First-principles data

| crystal | symmetry | case | theory | remark | result |
|---|---|---|---|---|---|
| ScF3(100) at its sixfold site | - | ligand transfer F* + SiCl2(CH3)2 → Cl* + SiFCl(CH3)2, which hands Cl to a top Sc atom (originally bonded to 6 F), 1.62 nm² cell | ωB97M-V//r²SCAN+rVV10 | r2SCAN+rVV10 missed its lab check on barriers; a lower path may exist; other bonds change too; the barrier may be largely the molecule's release from another site; the saddle covers only part of the step | activation barrier (from the adsorbed state) 0.35 eV; transition-state energy (relative to the separated reactants) -0.64 eV; reverse barrier (from the adsorbed products) 0.79 eV |
| Hf0.5Zr0.5O2 (polar orthorhombic Pca2₁) doped with Lu on 6.25% of the cation sublattice and charge-balanced by vacancies on 1.56% of O sites | - | (001) layer under equibiaxial strain of +2%, one Hf15Zr15Lu2O63 special quasi-random cell, domain-wall-free switching with interchange of spacer and polar sublayers | LDA | not checked against measurements | switching barrier 22.6 meV per formula unit; energy of the reversed state relative to the start, with the dopants left in place 9.3 meV per formula unit; spontaneous polarization (half the charge switched along c) 46.4 μC/cm² |
| ditantalum nitride | P-31m | V_N–S complex, lowest-energy N site, S coordinated to 6 Ta | RPBE on rescaled r²SCAN geometries | not checked against measurements; the lowest interstitial has a host atom off its site, which may take a high barrier to reach; in the undisturbed crystal it would dissolve less, bind to vacancies more strongly and perhaps move faster | binding energy of interstitial S to the vacancy (positive if they attract, without zero-point energy) 2.48 eV; binding energy of interstitial S to the vacancy (positive if they attract, with zero-point energy from r2SCAN) 2.48 eV |
| transition state of the gas-phase abstraction Si(CH3)3(N(CH3)2) + O → Si(CH3)3(N(CH2)(CH3)) + OH | - | reaction path with spin multiplicity 3 | ωB97X-D3(BJ) | - | C-H distance (breaking bond) 1.13 Å; C-H Mayer bond order (breaking bond) 0.89; O-H distance (forming bond) 1.81 Å; O-H Mayer bond order (forming bond) 0.09 |
| zinc blende AlN with P on 4.17% of the anion sites | - | stress-free, Al48P2N46 cell | r²SCAN+rVV10 | - | mean Bader charge of Al 2.48 e; mean Bader charge of N -2.49 e; mean Bader charge of P -2.35 e |
| fluorinated monoclinic HfO2(001) surface with 7.6 bridging F atoms per nm² | - | O atom (bonded to H and C; donating an H bond to O) of intact adsorbed hexafluoroacetylacetone (enol), 0.95 nm⁻² coverage | PBEsol ΔSCF on r²SCAN+rVV10 geometries | not checked against measurements; one of several forms of this termination; the surface is metastable, as it has a lower form; at best metastable, as a reacted form is lower | core-level O 1s binding-energy shift (relative to O bonded to H and C in gaseous Hhfac) -1.33 eV |
| zircon-type hafnium silicate | - | Y replacing Hf, charge 0, spin 1/2, about C1 symmetry, nucleus: O with 1 Si at 1.64 Å and 2 Hf at 2.14 to 2.26 Å, 2.66 Å from the atom with the most spin | r²SCAN on HSE06 geometries | the defect's images may have set the spin's place; in a test radical the isotropic part was over 25% off the all-electron value | isotropic ¹⁷O hyperfine coupling a -5.63 MHz; axial ¹⁷O hyperfine coupling b (A∥ = a + 2b) -2.95 MHz |
| antipolar o-Hf0.5Zr0.5O2 (Pbca) with 6.25% of cation sites occupied by Al and 6.25% by P | - | fully relaxed Hf14Zr14Al2P2O64 supercell, one special quasi-random structure | r²SCAN+rVV10 | not checked against measurements | shortest edge of the pseudocubic cell 5.019 Å; middle edge of the pseudocubic cell 5.074 Å; longest edge of the pseudocubic cell 5.169 Å |
| Ga diffusion within the Σ5 symmetric tilt grain boundary with (210) boundary plane and [001] tilt axis in fcc Rh | - | - | GGA-PBEsol | the same calculation in r2SCAN missed its lab check | activation energy including any defect formation (along [001]) 1.95 eV; activation energy including any defect formation (along [1-20]) 2.56 eV; activation energy in the easiest direction minus the bulk's -1.76 eV; activation energy in the easiest direction minus the bulk's, plus the segregation energy -2.28 eV |
| non-crystalline GeSe | - | reaction Ge-Ge + HCl → Ge-Cl + H-Ge of one molecule with one Ge-Ge bond, at one 2.58 Å bond picked for a low transition state, with the attacked Ge bonded to 3 Se and 1 Ge, and the leaving Ge to 1 Se and 2 Ge at angles of 93° and 97° to the bond, with the molecule beside it, before it reacts | r²SCAN+rVV10 | a learned potential made the glass | Bader charge of the attacked Ge 0.65 e; Bader charge of the leaving Ge 0.43 e; Bader charge of the molecule's Cl -0.49 e; Bader charge of the transferred H 0.32 e |
| fluorinated (-111) surface of monoclinic ZrO2 (18.0 F per nm²) | - | etch step HF(g) → F (on 1 Zr) + H (on 1 O), with the surface's Zr-F and Zr-F formed, and O-Zr and Zr-F parted (HF splitting its H-F bond, starting over Zr and O), supercell cross-section 1.33 nm² | r²SCAN+rVV10 | not checked against measurements; a higher saddle may lie on the way; the saddle covers only a later part of the step; the surface is metastable, as it has a lower form | activation barrier (from the adsorbed state) 1.01 eV; transition-state energy (relative to the separated reactants) 0.22 eV |
| the aqueous reaction HCl + Sn(OH)(CH3)2(OSn(OH)2(CH3)) → SnCl(OH)(CH3)2 + Sn(OH)3(CH3) | - | undissociated molecules at 1 mol/L in pure water, no explicit solvent | DLPNO-CCSD(T)/CBS//B3LYP-D4 plus ωB97M-V/SMD solvation | checked against only a few measurements | Gibbs energy of reaction at 25 °C -72.9 kJ/mol |
| MoO2Br2* → MoOBr2* + O* on Mo(321) precovered with 10.8 H/nm² | - | cell cross-section 1.11 nm^2 | harmonic transition-state theory on optB88-vdW//rev-vdW-DF2 | the same calculation in rev-vdW-DF2 missed its lab check on clean surfaces' barriers; it may split as it lands; a ligand has nearly left the adsorbed molecule; may be too fast, as any rise to the separated fragments isn't counted; further bonds break past the saddle | log10 of the forward rate constant in s⁻¹ (200 °C) 7.1; log10 of the forward rate constant in s⁻¹ (300 °C) 8.1; log10 of the forward rate constant in s⁻¹ (400 °C) 8.8 |
| Ru(10-10) with 4.4 F per nm² on its terrace | - | etch step *RuF2 + *F → RuF3(g) (the Ru is an adatom, and takes F from the terrace), 0.92 nm² cell | r²SCAN+rVV10 | its electronic state is in doubt; r2SCAN+rVV10's magnetism here may be an artefact | Ru-F distance at the transition state (a bond that the reaction forms) 2.84 Å; Ru-F distance at the transition state (a bond that the reaction breaks, shorter of two) 1.96 Å; Ru-F distance at the transition state (a bond that the reaction breaks, longer of two) 2.72 Å; lower bound on the transition state's imaginary frequency 97 cm-1 |
| Ge(100)-(2×1), with one H on each dimer atom | - | band of the rock of CH3 bonded to N (mixed with the rock of CH3 bonded to C; the lower in wavenumber of 2 such; 2 modes per cell) at the reacting site after the step Ge-H* + Hf(NEtMe)4 → Ge-NEtMe* + HfH(NEtMe)3, 1.3 nm² cell | GGA-PBEsol | not checked against measurements; the product may have lower forms; rough, from few k-points | infrared intensity (per cell, summed over both in-plane directions) 38 km/mol |
| Ni(CH2CHCH2)2(a) → Ni(CH2CHCH2)(a) + CH2CHCH2(a) on Si-terminated NiSi2(111) with 5.2 adsorbed CH2CHCH2 per nm² | - | cell cross-section 1.15 nm^2 | harmonic transition-state theory on optB88-vdW//rev-vdW-DF2 | the same calculation in rev-vdW-DF2 missed its lab check on clean surfaces' barriers; the layer has a lower arrangement that the search missed; the layer rearranges into a higher form than its reference, and a lower one may exist; the search may have missed a lower arrangement of the layer; any barrier to entering the layer is left out; may be too fast, as any rise to the separated fragments isn't counted | log10 of the reaction probability per collision from the gas (300 °C, if the layer doesn't block it) -6.4 |
| hydroxylated rutile SnO2(110), with 4.7 terminal OH and 4.7 bridging OH per nm² | - | Ga atom (in C2H5Ga; bonded to C, and to 4 O of the surface) of the adsorbed product of the step O-H* + O-GaEt2* → (O)2GaEt* + C2H6 (earlier: GaEt3 binds at O-H and loses Et as C2H6), coverage 0.78 per nm² | PBEsol ΔSCF on r²SCAN+rVV10 geometries | its lab check passed, but had no case like this; its calibration, in a metal, may not carry over; the product may have lower forms | core-level Ga 2p3/2 binding energy (from the vacuum level of the adsorbate-free surface, calibrated to one measured line) 1122.76 eV |
| zinc oxide | - | N replacing O next to a Zn monovacancy, total magnetic moment 1 μB for q = 0 and 2 μB for q = -1, metastable configuration at q = 0 | r²SCAN | one charge is never the lowest (negative U); may be a broken-symmetry spin state; such values missed their lab check | relaxation energy (charge 0, from the geometry of charge -1) 0.24 eV; Huang Rhys factor (charge 0, from the geometry of charge -1) 4.3; effective phonon energy (charge 0, along the 0/-1 configuration coordinate) 22 meV; relaxation energy (charge -1, from the geometry of charge 0) 0.25 eV; Huang Rhys factor (charge -1, from the geometry of charge 0) 4.6; effective phonon energy (charge -1, along the 0/-1 configuration coordinate) 26 meV |
| clean β-Si3N4(10-10) slab | - | Zr atom (in Cl2Zr; bonded to 2 Cl, and to 3 N of the surface) of reacted ZrCl4 (split into Cl2Zr (on N and Si) and 2 × Cl (on Si)), 0.76 nm⁻² coverage | r²SCAN+rVV10 | other products may be lower | shortest bond length Zr-Cl 2.34 Å; longest bond length Zr-Cl 2.81 Å; shortest bond length Zr-N (to the surface) 2.01 Å; longest bond length Zr-N (to the surface) 2.43 Å; height above the adsorbate-free surface's top heavy atom 1.4 Å |
| H3PO4 attack on a Si(OH)3-OSiH3 cluster representing SiO2 with Si–O bond rupture in aqueous medium | - | no added explicit waters, c(etchant) = 1 mol dm⁻³, via an associative pathway | B3LYP-D4/C-PCM | this method missed its lab check | Gibbs energy rise at 25 °C (between the two points that set ωB97M-V's barrier) 84.2 kJ/mol |
| hydroxylated (101) face of α-cristobalite SiO2 with 4.9 OH nm⁻² present as single silanols | - | band of the bend of OH bonded to Si (the highest in wavenumber of 3 such; one mode per cell) at the reacting site before the step Mg-O-H* + HfCl4 → Mg-O-HfCl3* + HCl (earlier: MgCp2 binds at O-H and loses Cp as CpH, then H2O replaces the grafted group's Cp with OH, releasing CpH), supercell cross-section 1.6 nm² | rev-vdW-DF2 | not checked against measurements; other bonds also changed, which the equation doesn't show | infrared intensity (per cell, field normal to the surface) 58 km/mol |
| the gas-phase protolysis WOF4 + CH3CH2OH → WO(CH3CH2O)F3 + HF | - | - | PBE0-D3(BJ)//ωB97X-D3(BJ) | the same calculation in ωB97M-V missed its lab check on transition metals' reaction enthalpies | reaction enthalpy at 298 K -3.2 kJ/mol |
| BN | F-43m | O on N's site next to Si on B's site, charge +1, spin 1/2, about Cs symmetry, nucleus: B with 4 N at 1.53 to 1.57 Å, 2.51 Å from the atom with the most spin, mean of 2 alike | r²SCAN on HSE06 geometries | this charge is never the stable one | quadrupole coupling eQVzz/h of ¹¹B 0.50 MHz; net spin on the atom (in its Voronoi cell) 0.016 electrons |
| amorphous 2:1:2 indium-gallium-zinc oxide | - | Ga atom (with a share of the trapped electrons; neighbours O at 1.92, 1.93 and 1.94 Å; nearest metal Zn at 2.45 Å; 1.74 Å from the defect) at an O vacancy (charge 0; the missing O was bonded to 1 In, 1 Ga and 1 Zn; nearest metals Ga at 1.7 Å, Zn at 1.8 Å, Zn at 2.6 Å, In at 2.9 Å and Ga at 3.7 Å) | r²SCAN | such values missed their lab check; a learned potential made the glass | quadrupole coupling C_Q of ⁷¹Ga -23.8 MHz; field-gradient asymmetry η 0.33 |
| amorphous In-Ga mixed oxide with a molar In-to-Ga ratio of 1:1 | - | Ga atom (with a share of the trapped electrons; neighbours O at 1.88, 1.93, 2.01 and 2.31 Å; nearest metal Ga at 2.45 Å; 2.81 Å from the defect) at an O vacancy holding one H (charge -1; as H on metal; the missing O was bonded to 2 In and 2 Ga; nearest metals Ga at 2.3 Å, In at 2.3 Å, Ga at 2.5 Å, In at 2.7 Å and Ga at 2.8 Å) | r²SCAN | a learned potential made the glass; it may ionize in a larger cell; metals trap two of the electrons, and in HSE06 such forms are almost never as stable as charge +1 | gain of s electrons in the atom's sphere (relative to the same atom without the defect) 0.07 |
| bulk crystalline GaF3 | R-3c | etch reaction GaF3(s) + 3 Htfac(g) → Ga(tfac)3(g) + 3 HF(g) (tfac = trifluoroacetylacetonate) | r²SCAN+rVV10 | - | overall reaction energy per atom removed 1.51 eV |
| gas-phase dissociative ionization e⁻ + V(NtBu)H3 → V(NtBu)H2 + H⁺ + 2 e⁻ | - | - | ωB97M-V//ωB97X-D3(BJ) | not checked against measurements; unsure, as CCSD(T) disagrees | thermochemical threshold energy at 0 K 15.66 eV |
| TaF5 on TaSi2(10-12) with Si termination and an Cl precoverage of 7.9 per nm² | - | cell cross-section 1.53 nm^2 | r²SCAN+rVV10//rev-vdW-DF2 | the same calculation in rev-vdW-DF2 missed its lab check on clean surfaces; the surface itself rearranges; the layer rearranges into a lower form than its reference; may include a further rebuilding of the surface | adsorption energy (negative if bound) -0.59 eV |
| aqueous-phase Si–O bond cleavage by H2O in a Si(CH3)(OH)2-OSiH3 cluster model of low-k organosilicate glass | - | microsolvated by 4 additional waters, in pure water, associative channel | ωB97M-V/SMD//B3LYP-D4 | this method missed its lab check | electronic energy of the reactant complex relative to the separated reactants -48.7 kJ/mol; electronic energy of the first transition state relative to the separated reactants (Si-O forms and 2 H transfers) 36.0 kJ/mol; electronic energy of the intermediate relative to the separated reactants (adduct) 27.0 kJ/mol; electronic energy of the second transition state relative to the separated reactants (Si-O breaks and H transfer) 39.2 kJ/mol; electronic energy of the product complex relative to the separated reactants -33.6 kJ/mol |
| the aqueous cleavage of the B-O bond of [BF3-OSiH3]⁻ (a cluster model of borosilicate glass) by OH⁻ | - | 3 further explicit waters, etchant at 1 mol/L, direct path with no adduct | PBE0-D3(BJ)/SMD//B3LYP-D4 | this method missed its lab check; continuum solvation is poor at so high a charge | Gibbs energy of the reactant complex relative to the separated reactants (25 °C) 35.0 kJ/mol; Gibbs energy of the transition state relative to the separated reactants (B-O forms, B-O breaks and H transfer, 25 °C) 198.0 kJ/mol; Gibbs energy of the product complex relative to the separated reactants (25 °C) 4.2 kJ/mol |
| nitrogen segregated at the Cu(111)∥Mo(110) coincidence interface | - | lowest-energy interstitial configuration, solute areal density 1/(1.11 nm²), 10-to-8 surface-cell match at 5.3° rotation, Mo strained 0.3% and -1.7% to fit | r²SCAN | not checked against measurements; an idealized interface, with no sites tried inside the Mo | segregation energy from an interstitial site in bulk Cu (negative if bound) -2.25 eV |
| amorphous In-Zn mixed oxide with a molar In-to-Zn ratio of 1:5 | - | O atom (bonded to 4 Zn at 1.92 to 2.03 Å) (the higher in coupling of 2 such), defect-free, melt-quenched sample 3 | HSE06 on r²SCAN geometries | such values missed their lab check; a learned potential made the glass; the sign means little, as η is near 1 | quadrupole coupling C_Q of ¹⁷O -1.70 MHz |